Calculated properties

formula	case	functional	remark	result
clean c-TaN(100), distorted	reaction Ta(NMe2)5 → Ta(NMe2)4* + NMe2* (Ta(NMe2)5 = pentakis(dimethylamido)tantalum) at a full inhibitor layer of bis(dimethylamino)dimethylsilane (bound by SiMe2(NMe2)2 → SiC4H12N* + C2H6N*; 1.3 per nm²), less one molecule per cell,, 1.54 nm² cell, gas at 10 Pa	transition-state theory on optB88-vdW//r²SCAN+rVV10	not checked against measurements; from a constrained structure, not a true saddle; its electronic state is in doubt; the ideal slab's distortion is peculiar to this cell; with estimated vibrations	Arrhenius activation energy E_a with the adsorbed state as initial state, T = 250 °C 0.13 eV; log10 of the first-order rate constant for reaction of the adsorbed species, in s⁻¹, at 250 °C 11.9; log10 of the back-reaction rate constant in s⁻¹ at 250 °C 11.3; log10(forward TOF / s⁻¹) at 250 °C, without the back reaction 4.1
amorphous HfO₂ surface bearing 6.7 OH groups per nm²	reaction O-H* + HfCp(OMe)3 → O-Hf(OMe)3* + CpH (HfCp(OMe)3 = (cyclopentadienyl)trimethoxohafnium) at a full inhibitor layer of (dimethylamino)trimethylsilane (bound by SiMe3(NMe2) + H* → SiC3H9* + C2H7N; 2.5 per nm²), less one molecule per cell,, 1.19 nm² cell, gas at 10 Pa	transition-state theory on ωB97M-V//r²SCAN+rVV10	not checked against measurements; one patch of a glass that a learned potential made; with estimated vibrations	log10 of the net rate per site in s⁻¹ at 150 °C, ignoring competing reactions 0.3; log10 of the net rate per site in s⁻¹ at 250 °C, ignoring competing reactions 0.0; log10 of the net rate per site in s⁻¹ at 350 °C, ignoring competing reactions -1.1
bare TiN(100)	reaction [CHO2]* + Mo(CO)6 → [CHO2]Mo(CO)5* + CO at a full inhibitor layer of HCOOH (bound by HCOOH → CHO2* + ½ H2; 5.6 per nm²), 1.78 nm² cell, gas at 10 Pa	transition-state theory on rev-vdW-DF2//r²SCAN+rVV10	not checked against measurements; from a constrained structure, not a true saddle; its electronic state is in doubt; with estimated vibrations	log10 of the net rate per site in s⁻¹ at 150 °C, ignoring competing reactions -21.7; log10 of the net rate per site in s⁻¹ at 250 °C, ignoring competing reactions -17.9; log10 of the net rate per site in s⁻¹ at 350 °C, ignoring competing reactions -15.3
amorphous Al₂O₃ surface bearing 7.2 OH groups per nm²	reaction O-[C3H9Si]* + ZnEt2 → O-ZnEt* + [C3H9Si]Et (ZnEt2 = diethylzinc) at a full inhibitor layer of (dimethylamino)trimethylsilane (bound by SiMe3(NMe2) + H* → SiC3H9* + C2H7N; 2.7 per nm²), less one molecule per cell,, 1.11 nm² cell, gas at 10 Pa	transition-state theory on HSE06-D3(BJ)//r²SCAN+rVV10	not checked against measurements; one patch of a glass that a learned potential made; the slab has a lower form; with estimated vibrations	log10 of the net rate per site in s⁻¹ at 150 °C, ignoring competing reactions -16.5; log10 of the net rate per site in s⁻¹ at 250 °C, ignoring competing reactions -13.1; log10 of the net rate per site in s⁻¹ at 350 °C, ignoring competing reactions -11.2